DFT-HSE06 gives AlNbO4 in I41md a ΔEf of -2.87 eV per atom.
DFT-r2SCAN predicts that CrB-type VB in Cmcm has a ΔEf of -0.92 eV per atom. As measured, it has a formation enthalpy of -138.49 kJ/mol, or -0.71768 eV/atom (298 K).
DFT-r2SCAN predicts that KMgSbBr6 in P312 has a ΔEf of -1.44 eV per atom.
DFT-PBEsol gives NbIr3AlSi in I4/mmm a ΔEf of -0.75 eV per atom.
DFT-PBEsol gives BaSr3Sb4H4 in P1 a ΔEf of -0.64 eV per atom.
DFT-PBEsol gives WSi2 in Cmcm a ΔEf of -0.17 eV per atom. When WSi2 (C11 tetragonal, I4/mmm) is measured, the formation enthalpy is -22 kcal/mol.
SCAN+rVV10 gives SrMg2Ag2Sn2 in R-3m (remark: doubtful: it includes the strain energy of another functional's geometry) a ΔEf of -0.44 eV per atom.
MACE-MPA-0 (machine-learned potential) gives wolframite-type ScTaO4 in P2/c a ΔEf of -3.37 eV per atom.
PET-MAD-S 1.6 (machine-learned potential) predicts that InGa3Al2N6 in P31m has a ΔEf of -0.90 eV per atom.
RPA@r2SCAN predicts that CoNi3B4 in Pm has a ΔEf of -0.17 eV per atom.
DFT-HSE06 gives CsPbSe3 in P-1 a ΔEf of -0.62 eV per atom.
r2SCAN+rVV10 gives CaPdMnGe2 in I-4m2 (remark: doubtful: it includes the strain energy of another functional's geometry) a ΔEf of -0.65 eV per atom.
DFT-PBEsol gives Cu4Sn in P4/nbm a ΔEf of 0.12 eV per atom.
DFT-HSE06 gives LaScO3 in P-6m2 a ΔEf of -3.33 eV per atom.
DFT (LDA) gives Ca2Ge3O8 in C2/m (remark: doubtful: it includes the strain energy of another functional's geometry) a ΔEf of -2.57 eV per atom.
DFT-r2SCAN predicts that La4Y4Sc in I4/mmm has a ΔEf of 0.05 eV per atom.
optB88-vdW predicts that In5Ga3Se8 in Pm (remark: doubtful: it includes the strain energy of another functional's geometry) has a ΔEf of -0.52 eV per atom.
DFT-r2SCAN predicts that AgCu in P4/mmm has a ΔEf of 0.04 eV per atom.
DFT-PBEsol predicts that Ca2Pd6Sn in P-3m1 has a ΔEf of -0.57 eV per atom.
RPA@PBEsol gives Co7Pt in Fm-3m (remark: doubtful: it includes the strain energy of another functional's geometry) a ΔEf of -0.05 eV per atom.
DFT-PBEsol gives HfCrP in P-62m a ΔEf of -1.00 eV per atom.
DFT-HSE06 predicts that Ba3Pt7Ga2 in C2/m (remark: doubtful: it includes the strain energy of another functional's geometry) has a ΔEf of -0.92 eV per atom.
DFT-r2SCAN gives NbO2 in Pnma a ΔEf of -2.62 eV per atom. As measured, NbO2 (I41/a) has a formation enthalpy of -794.24 kJ/mol, or -2.7439 eV/atom.
DFT-r2SCAN predicts that Zn2Ge3O8 in C2/m has a ΔEf of -1.75 eV per atom.